Computed values

compound; space group; theory; result
tetragonal Ca2GaSn4; I4/mmm; DFT-r2SCAN; "per-atom electron population of the occupied Sn(5p) states 2.9; mean energy of the filled tin 5p states measured from the Fermi level -2.47 eV"
tetragonal CaYPd5As2; P4/mmm; DFT-r2SCAN; "per-atom electron population of the occupied Y(4d) states 1.9; mean energy of the filled yttrium 4d states measured from the Fermi level -3.15 eV; per-atom electron population of the occupied Pd(4d) states 9.4; mean energy of the filled palladium 4d states measured from the Fermi level -3.20 eV; per-atom electron population of the occupied As(4s) states 1.5; mean energy of the filled arsenic 4s states measured from the Fermi level -12.45 eV"
rhombohedral Hf2FeAl3; R-3m; DFT-r2SCAN; "per-atom electron population of the occupied Hf(5d) states 3.1; mean energy of the filled hafnium 5d states measured from the Fermi level -1.85 eV; per-atom electron population of the occupied Fe(3d) states 6.7; mean energy of the filled iron 3d states measured from the Fermi level -2.43 eV; per-atom electron population of the occupied Al(3p) states 2.4; mean energy of the filled aluminum 3p states measured from the Fermi level -3.44 eV"
rhombohedral EuMoF6; R-3; r2SCAN+U; "per-atom electron population of the occupied F(2p) states 5.6; mean energy of the filled fluorine 2p states measured from the Fermi level -4.66 eV"
C7H7BF3KO; Pca21; r2SCAN+rVV10; "per-atom electron population of the occupied K(3p) states 6.0; occupied K 3p band center relative to the valence band maximum -12.19 eV; per-atom electron population of the occupied H(1s) states 0.7; occupied H 1s band center relative to the valence band maximum -5.28 eV; per-atom electron population of the occupied B(2p) states 1.0; occupied B 2p band center relative to the valence band maximum -6.25 eV"
orthorhombic Nb3FeRu2; Cmmm; DFT-r2SCAN; "per-atom electron population of the occupied Nb(4d) states 4.1; mean energy of the filled niobium 4d states measured from the Fermi level -3.05 eV; per-atom electron population of the occupied Fe(3d) states 6.7; mean energy of the filled iron 3d states measured from the Fermi level -2.44 eV; per-atom electron population of the occupied Ru(4d) states 7.2; mean energy of the filled ruthenium 4d states measured from the Fermi level -3.42 eV"
rhombohedral Cs2TlGa3F12; R-3m; DFT-r2SCAN; "per-atom electron population of the occupied Ga(4s) states 0.4; occupied Ga 4s band center relative to the valence band maximum -6.70 eV; per-atom electron population of the occupied Ga(4p) states 0.6; occupied Ga 4p band center relative to the valence band maximum -4.71 eV; per-atom electron population of the occupied F(2p) states 5.6; occupied F 2p band center relative to the valence band maximum -3.06 eV"
monoclinic La2Y3Pt4; P21/c; DFT-r2SCAN; "per-atom electron population of the occupied La(5d) states 2.1; mean energy of the filled lanthanum 5d states measured from the Fermi level -2.54 eV; per-atom electron population of the occupied La(4f) states 0.2; mean energy of the filled lanthanum 4f states measured from the Fermi level -2.33 eV; per-atom electron population of the occupied Y(4d) states 1.9; mean energy of the filled yttrium 4d states measured from the Fermi level -2.67 eV"
Rb2NaAl3F12; P21/m; DFT-r2SCAN; "per-atom electron population of the occupied Rb(4p) states 6.0; occupied Rb 4p band center relative to the valence band maximum -6.55 eV; per-atom electron population of the occupied Al(3p) states 0.5; occupied Al 3p band center relative to the valence band maximum -3.47 eV; per-atom electron population of the occupied F(2p) states 5.7; occupied F 2p band center relative to the valence band maximum -1.71 eV"
tetragonal Ba5AuIn4; P4/mmm; DFT-r2SCAN; "per-atom electron population of the occupied In(5p) states 2.6; mean energy of the filled indium 5p states measured from the Fermi level -1.00 eV"
tetragonal Sr2ScPt4Zn3; P-4m2; DFT-r2SCAN; "per-atom electron population of the occupied Sc(3d) states 1.9; mean energy of the filled scandium 3d states measured from the Fermi level -2.62 eV; per-atom electron population of the occupied Pt(5d) states 9.3; mean energy of the filled platinum 5d states measured from the Fermi level -3.23 eV; per-atom electron population of the occupied Zn(3d) states 10; mean energy of the filled zinc 3d states measured from the Fermi level -7.24 eV"
tetragonal thallium tetracyanoborate; I41/a; DFT-r2SCAN; "per-atom electron population of the occupied Tl(6s) states 2.0; occupied Tl 6s band center relative to the valence band maximum -1.33 eV; per-atom electron population of the occupied Tl(6p) states 0.4; occupied Tl 6p band center relative to the valence band maximum -2.55 eV; per-atom electron population of the occupied B(2p) states 2.3; occupied B 2p band center relative to the valence band maximum -5.64 eV"
tetragonal ordered Au3In0.75Al0.25; P4/mmm; DFT-r2SCAN; "per-atom electron population of the occupied Al(3p) states 2.4; mean energy of the filled aluminum 3p states measured from the Fermi level -4.49 eV"
K5AgBr6; C2/m; r2SCAN+rVV10; "per-atom electron population of the occupied K(3p) states 6.0; occupied K 3p band center relative to the valence band maximum -12.26 eV; per-atom electron population of the occupied Ag(4d) states 10; occupied Ag 4d band center relative to the valence band maximum -1.53 eV; per-atom electron population of the occupied Br(4p) states 5.7; occupied Br 4p band center relative to the valence band maximum -1.46 eV"
C10H16CoN2O4S4; P21/c; r2SCAN+rVV10; "per-atom electron population of the occupied N(2p) states 2.8; occupied N 2p band center relative to the valence band maximum -7.75 eV; per-atom electron population of the occupied H(1s) states 0.6; occupied H 1s band center relative to the valence band maximum -6.23 eV; per-atom electron population of the occupied Co(3d) states 7.3; occupied Co 3d band center relative to the valence band maximum -1.88 eV"
Cs2Rb3KF6; C2/m; DFT-r2SCAN; "per-atom electron population of the occupied F(2p) states 5.8; occupied F 2p band center relative to the valence band maximum -0.45 eV"
trigonal YPd3In2; P-3m1; DFT-r2SCAN; "per-atom electron population of the occupied Y(4d) states 2.0; mean energy of the filled yttrium 4d states measured from the Fermi level -2.87 eV; per-atom electron population of the occupied Pd(4d) states 9.3; mean energy of the filled palladium 4d states measured from the Fermi level -3.26 eV; per-atom electron population of the occupied In(5s) states 1.1; mean energy of the filled indium 5s states measured from the Fermi level -6.28 eV"
rhombohedral Sc4RuCu2; R-3m; DFT-r2SCAN; "per-atom electron population of the occupied Sc(3d) states 1.9; mean energy of the filled scandium 3d states measured from the Fermi level -1.81 eV; per-atom electron population of the occupied Ru(4d) states 7.6; mean energy of the filled ruthenium 4d states measured from the Fermi level -2.16 eV; per-atom electron population of the occupied Cu(3d) states 9.6; mean energy of the filled copper 3d states measured from the Fermi level -3.62 eV"
rhombohedral ordered Ba0.5Ca0.5Au2Bi; R-3m; r2SCAN+rVV10; "per-atom electron population of the occupied Ba(5p) states 6.0; mean energy of the filled barium 5p states measured from the Fermi level -13.57 eV; per-atom electron population of the occupied Au(5d) states 9.8; mean energy of the filled gold 5d states measured from the Fermi level -4.44 eV; per-atom electron population of the occupied Bi(6s) states 1.9; mean energy of the filled bismuth 6s states measured from the Fermi level -11.17 eV"
orthorhombic K3Sm(BO3)2; Pnma; DFT-r2SCAN; "per-atom electron population of the occupied K(3p) states 6.0; occupied K 3p band center relative to the valence band maximum -12.40 eV; per-atom electron population of the occupied Sm(5d) states 1.2; occupied Sm 5d band center relative to the valence band maximum -3.04 eV; per-atom electron population of the occupied B(2p) states 1.1; occupied B 2p band center relative to the valence band maximum -4.11 eV"
monoclinic In3SnBi4; C2/m; r2SCAN+rVV10; "per-atom electron population of the occupied In(5s) states 1.3; mean energy of the filled indium 5s states measured from the Fermi level -4.90 eV; per-atom electron population of the occupied In(5p) states 1.8; per-atom electron population of the occupied Sn(5s) states 1.6; mean energy of the filled tin 5s states measured from the Fermi level -6.66 eV; per-atom electron population of the occupied Sn(5p) states 2.4"
tetragonal AgCuInGaTe4; I-4; r2SCAN+rVV10; "per-atom electron population of the occupied In(5p) states 1.7; per-atom electron population of the occupied Ga(4s) states 1.2; occupied Ga 4s band center relative to the valence band maximum -7.45 eV; per-atom electron population of the occupied Ga(4p) states 1.9; per-atom electron population of the occupied Te(5s) states 1.7; occupied Te 5s band center relative to the valence band maximum -11.63 eV"
RhPt2Bi4; C2/m; DFT-r2SCAN; "per-atom electron population of the occupied Rh(4d) states 8.5; mean energy of the filled rhodium 4d states measured from the Fermi level -2.43 eV; per-atom electron population of the occupied Pt(5d) states 9.0; mean energy of the filled platinum 5d states measured from the Fermi level -3.49 eV; per-atom electron population of the occupied Bi(6s) states 1.8; mean energy of the filled bismuth 6s states measured from the Fermi level -11.21 eV"
monoclinic ordered ScIrGa0.5Al1.5; Cm; DFT-r2SCAN; "per-atom electron population of the occupied Sc(3d) states 1.7; mean energy of the filled scandium 3d states measured from the Fermi level -2.23 eV; per-atom electron population of the occupied Ir(5d) states 8.2; mean energy of the filled iridium 5d states measured from the Fermi level -3.04 eV; per-atom electron population of the occupied Ga(4s) states 1.1; mean energy of the filled gallium 4s states measured from the Fermi level -6.94 eV"
MoF5; C2/c; r2SCAN+U+rVV10; "per-atom electron population of the occupied Mo(4d) states 3.1; occupied Mo 4d band center relative to the valence band maximum -5.15 eV; per-atom electron population of the occupied F(2p) states 5.4; occupied F 2p band center relative to the valence band maximum -4.18 eV"
orthorhombic Ti5Ru6Al; Immm; DFT-r2SCAN; "per-atom electron population of the occupied Ti(3d) states 2.7; mean energy of the filled titanium 3d states measured from the Fermi level -2.44 eV; per-atom electron population of the occupied Ru(4d) states 7.4; mean energy of the filled ruthenium 4d states measured from the Fermi level -2.60 eV; per-atom electron population of the occupied Al(3p) states 2.3; mean energy of the filled aluminum 3p states measured from the Fermi level -3.37 eV"
Pd2AgAu3; P4/mmm; DFT-r2SCAN; "per-atom electron population of the occupied Pd(4d) states 9.4; mean energy of the filled palladium 4d states measured from the Fermi level -2.06 eV; per-atom electron population of the occupied Ag(4d) states 9.9; mean energy of the filled silver 4d states measured from the Fermi level -4.59 eV; per-atom electron population of the occupied Au(5d) states 9.7; mean energy of the filled gold 5d states measured from the Fermi level -4.12 eV"
LaVO4; P21/c; DFT-r2SCAN; "per-atom electron population of the occupied La(5d) states 1.0; occupied La 5d band center relative to the valence band maximum -2.51 eV; per-atom electron population of the occupied La(4f) states 0.2; occupied La 4f band center relative to the valence band maximum -1.54 eV; per-atom electron population of the occupied V(3d) states 2.9; occupied V 3d band center relative to the valence band maximum -2.91 eV"
monoclinic C14H16N2O4; Pc; r2SCAN+rVV10; "per-atom electron population of the occupied N(2p) states 3.6; occupied N 2p band center relative to the valence band maximum -3.67 eV"
tetragonal Sr2Cu3As4; P-4m2; DFT-r2SCAN; "per-atom electron population of the occupied Cu(3d) states 9.7; mean energy of the filled copper 3d states measured from the Fermi level -3.29 eV; per-atom electron population of the occupied As(4s) states 1.7; mean energy of the filled arsenic 4s states measured from the Fermi level -11.32 eV; per-atom electron population of the occupied As(4p) states 4.1; mean energy of the filled arsenic 4p states measured from the Fermi level -3.38 eV"
cubic NbWCrMn; F-43m; DFT-r2SCAN; "per-atom electron population of the occupied Nb(4d) states 4.3; mean energy of the filled niobium 4d states measured from the Fermi level -2.98 eV; per-atom electron population of the occupied W(5d) states 4.9; mean energy of the filled tungsten 5d states measured from the Fermi level -3.07 eV; per-atom electron population of the occupied Cr(3d) states 5.2; mean energy of the filled chromium 3d states measured from the Fermi level -2.04 eV"
trigonal Cs3HgCd2F9; P-3m1; DFT-r2SCAN; "per-atom electron population of the occupied Cs(5p) states 6.0; occupied Cs 5p band center relative to the valence band maximum -5.54 eV; per-atom electron population of the occupied Hg(5d) states 9.9; occupied Hg 5d band center relative to the valence band maximum -3.96 eV; per-atom electron population of the occupied Cd(4d) states 9.9; occupied Cd 4d band center relative to the valence band maximum -5.56 eV"